First-principles data

When the decomposition of surface-bound MoO2F to surface-bound MoO2 and fluorine adatom on Mo(110) is calculated with rev-vdW-DF2 (remark: this method puts whole depositions too far uphill), the reaction energy (each species adsorbed separately) is 0.08 eV.

When an O atom (of a hydroxyl; neighbours In at 2.18 Å (which has 6 O), In at 2.23 Å (6 O); H at 0.992 Å; 0.99 Å from the defect) at interstitial H (charge -1; as a hydroxyl; nearest metals Zn at 2.6 Å, In at 2.6 Å, In at 2.7 Å, Ga at 3.0 Å and In at 3.4 Å) in InGaZnO4 (amorphous, quench rate = 270 K/ps) is calculated with r²SCAN (remark: such values missed their lab check; a learned potential made the glass; metals trap two of the electrons, and in HSE06 such forms are almost never as stable as charge +1), the quadrupole coupling C_Q of ¹⁷O is 6.68 MHz and the field-gradient asymmetry η is 0.38.

When the gas-phase dissociative ionization e⁻ + W(iPr)Cl5 → W(iPr)Cl4⁺ + Cl + 2 e⁻ is calculated with ωB97M-V//ωB97X-D3(BJ) (remark: not checked against measurements; a ground state's spin is unsure), the thermochemical threshold energy at 0 K is 9.91 eV.

When a recoiling Ge atom in Ge in Fd-3m (bonded to 4 Ge, 144-atom cell at 0 K, kicked along [-1 0.19 0], 47° from pointing at a bonded neighbour, on a line that passes 1.5 Å from the Ge atom 4.5 Å ahead) is calculated with r2SCAN molecular dynamics, the farthest excursion of the struck atom (after a recoil of 18.8 eV) is 4.07 Å and the farthest excursion of the struck atom (after a recoil of 20.6 eV) is 5.77 Å.

We ran HSE on the Cl-on-S substitutional defect in suspended monolayer 2H-MoS2 subjected to 4% equibiaxial tension (remark: depends on the cell's size; a lower bound, as the guest's own compounds aren't counted; not checked against measurements) and found that its formation energy when neutral (Mo-rich, with Cl from Cl2 gas) is -0.39 eV and its formation energy when neutral (S-rich, with Cl from Cl2 gas) is 1.00 eV.

When scission of surface-bound C2H5 into surface-bound CH3 and CH2 on the Al/Co termination of CoAl(110) is calculated with optB88-vdW//rev-vdW-DF2 (remark: not checked against measurements), the reaction energy (each species adsorbed separately) is 0.13 eV.

When the surface reaction Ta(CH3)4Cl* + H* → Ta(CH3)3Cl* + CH4* on the Al-terminated Al3Ta(110) surface is calculated with optB88-vdW//rev-vdW-DF2 (remark: the same calculation in rev-vdW-DF2 missed its lab check; a lower path, on which other bonds change too, may exist; a lower minimum lies just before the saddle), the activation barrier from the separately adsorbed reactants is 0.64 eV.

We ran HSE06 on r2SCAN+rVV10 geometries on the antipolar Pbca phase of ZrO2 with 6.25% of the cations replaced by Gd, another 3.12% by Ge and 1.56% of the O atoms removed for charge compensation (stress-free, one quasi-random Zr29Gd2GeO63 cell) (remark: not checked against measurements; 4f levels left out) and found that its theoretical band gap (counting any defect levels) is 5.2 eV.

We ran DD-PBE0 on a substitutional nitrogen impurity (N_O) in an amorphous oxide of In and Ga in the atomic ratio 1:2 (at an O site originally bonded to Ga at 1.94 Å, Ga at 1.97 Å, In at 2.19 Å) (remark: a learned potential made the glass; not checked against measurements, and a related check on crystals missed; a single hole may be bound too weakly; one site in one model) and found that its transition level below conduction band (+1/0) is 1.66 eV, its transition level below conduction band (0/-1) is 1.16 eV, its transition level above valence band (+1/0) is 2.34 eV and its transition level above valence band (0/-1) is 2.83 eV.

When an isolated system of one neutral hydrogen atom and one neutral carbon atom (lowest electronic state found, spin-unrestricted) is calculated with scalar-relativistic r2SCAN, the expectation value of S² (0.6 Å apart) is 3.75, the expectation value of S² (0.7 Å apart) is 3.75, the expectation value of S² (0.8 Å apart) is 3.75 and the expectation value of S² (0.9 Å apart) is 0.76.

When an O atom (neighbours Zn at 1.83 Å (which has 3 O), Ga at 1.93 Å (5 O), In at 2.07 Å (5 O); 2.55 Å from the defect) at interstitial H (charge -1; as H on metal; nearest metals Zn at 1.7 Å, Ga at 1.8 Å, In at 2.6 Å, Ga at 3.2 Å and Zn at 3.2 Å) in amorphous In-Ga-Zn-O (In:Ga:Zn = 3:1:2) is calculated with r²SCAN (remark: such values missed their lab check; a learned potential made the glass; usually not the lowest form at this charge), the quadrupole coupling C_Q of ¹⁷O is 3.90 MHz and the field-gradient asymmetry η is 0.26.

When an isolated system of one neutral lithium atom and one neutral oxygen atom (lowest electronic state found, relative to the separate atoms) is calculated with scalar-relativistic MP2 (remark: not checked against measurements), the interaction energy (0.25 Å apart) is 396.9 eV, the interaction energy (0.3 Å apart) is 259.6 eV, the interaction energy (0.35 Å apart) is 175.7 eV, the interaction energy (0.4 Å apart) is 122.8 eV, the interaction energy (0.45 Å apart) is 88.58 eV and the interaction energy (0.5 Å apart) is 66.03 eV.

We ran PBE0-D3(BJ)//ωB97X-D3(BJ) on the gas-phase dissociative electron attachment e⁻ + PCl2(NHMe) → PCl2⁻ + NHMe (remark: not checked against measurements) and found that its thermochemical threshold energy at 0 K is 1.70 eV.

We ran r2SCAN + Boltzmann transport with a constant mean free path on Ag2Ba in P6/mmm (r2SCAN structure) (remark: this method missed its lab check) and found that its ordinary weak-field Hall coefficient at 295 K (negative if electron-like) (field along a) is -7.90 ×10⁻¹⁰ m³/C, its ordinary weak-field Hall coefficient at 295 K (negative if electron-like) (field along c) is -7.10 ×10⁻¹⁰ m³/C and its ordinary weak-field Hall coefficient at 295 K (negative if electron-like) (averaged over directions) is -7.63 ×10⁻¹⁰ m³/C.

We ran RPBE on r2SCAN geometries on P on Ru's site at the I1 stacking fault on (0001) in Ru in P63/mmc (remark: not checked against measurements) and found that its segregation energy (on the site nearest the fault plane, negative if bound) is -0.239 eV.

We ran r2SCAN+rVV10 on the reaction O-H* + AlMe3 → O-AlMe2* + CH4 (AlMe3 = trimethylaluminium) at a full inhibitor layer of aniline (bound by aniline + OH* → C6H6N* + H2O; 4.5 per nm²) on amorphous Al2O3 with 7.2 OH per nm² (1.11 nm² cell) (remark: not checked against measurements; one patch of a glass that a learned potential made; the slab has a lower form) and found that its transition-state energy (relative to the separated reactants) is 0.54 eV, its activation barrier (from the adsorbed state) is 1.04 eV, its shift of the transition-state energy by the inhibitor (inhibited less uninhibited surface, each at its best site) is 2.07 eV, its reaction energy (from the separated reactants to the adsorbed products) is -0.72 eV and its reaction energy (from the separated reactants to the separated products) is -2.26 eV.

We ran r2SCAN+rVV10 on Br adsorbed on clean Pt(111), coverage 3.7 nm⁻² (0.80 nm² cell) (remark: r2SCAN+rVV10's magnetism here may be an artefact) and found that its mean Bader charge before the modification (surface Pt bonded to 1 Br of the added atoms) is -0.05 e, its mean Bader charge after the modification (surface Pt bonded to 1 Br of the added atoms) is 0.03 e, its mean length of the intact back bonds to Pt before the modification (surface Pt bonded to 1 Br of the added atoms) is 2.782 Å and its mean length of the intact back bonds to Pt after the modification (surface Pt bonded to 1 Br of the added atoms) is 2.788 Å.

We ran scalar-relativistic PBE0 on an isolated system of one neutral arsenic atom and one neutral rhenium atom (lowest electronic state found, spin-unrestricted) (remark: unlike r2SCAN's) and found that its net number of unpaired spins (1.4 Å apart) is 2, its net number of unpaired spins (1.5 Å apart) is 2, its net number of unpaired spins (1.6 Å apart) is 2 and its net number of unpaired spins (1.8 Å apart) is 2.

When Y on Ba's site in tetragonal BaTiO3 in P4mm is calculated with r2SCAN with HSE06 band edges + a hydrogenic model with r2SCAN's band mass (remark: the perfect host is probably unstable at 0 K; the host's gap is unsure; this method missed its lab check), the transition level above valence band (+1/0) is 3.31 eV and the transition level below conduction band (+1/0) is 0.00 eV.

We ran r2SCAN on HSE06 geometries on a vacancy of Ga in beta-Ga2O3 in C2/m (charge 0, spin 1/2, on the Ga site with 4 O at a mean 1.84 Å, about C1 symmetry, nucleus: O with 1 O at 1.31 Å and 1 Ga at 2.20 Å, with the most spin) (remark: this charge is never the stable one) and found that its quadrupole coupling eQVzz/h of ¹⁷O is 15.9 MHz and its net spin on the atom (in its Voronoi cell) is 0.571 electrons.

When the reaction SiH3OC(CH3)(CHC(CH3)(O))* → SiH2OC(CH3)(CHC(CH3)(O))* + H* on Si-terminated IrSi(011) (axes b < a < c) is calculated with harmonic transition-state theory on RPBE//rev-vdW-DF2 (remark: a lower, chelated state may have been missed; the saddle has no imaginary mode on a rigid slab; it probably has a faster way to split; the saddle is mainly another motion than the bond's breaking), the log10 of the forward rate constant in s⁻¹ (200 °C) is 12.0, the log10 of the forward rate constant in s⁻¹ (300 °C) is 12.0 and the log10 of the forward rate constant in s⁻¹ (400 °C) is 12.0.

When the decomposition of surface-bound HCN to surface-bound CN and hydrogen adatom on Ir(211) is calculated with rev-vdW-DF2, the C-H distance in the transition state (breaking bond) is 1.49 Å, the magnitude of the transition state's imaginary frequency (rigid slab) is 803 cm-1, the net Bader charge on the adsorbate in the transition state is -0.74 e and the zero-point correction to the forward barrier is -0.13 eV.

When N on O's site in amorphous Ga-Zn oxide (Ga:Zn = 5:1) (at an O site originally bonded to Ga at 1.83 Å, Ga at 1.84 Å, Ga at 1.92 Å, Fermi level at the conduction band minimum, against ½N2 and ½O2) is calculated with r²SCAN (remark: a learned potential made the glass; not checked against measurements, and a related check on crystals missed; one site in one model), the formation energy (charge +1) is 6.53 eV and the formation energy (charge -1) is 3.07 eV.

When cubic zinc-blende Al0.75Sc0.25N with 16.7% of the cations substituted by La (stress-free, one quasi-random Al28Sc12La8N48 cell) is calculated with HSE06 on r2SCAN+rVV10 geometries (remark: not checked against measurements), the energy relative to the wurtzite phase is 88.7 meV per formula unit.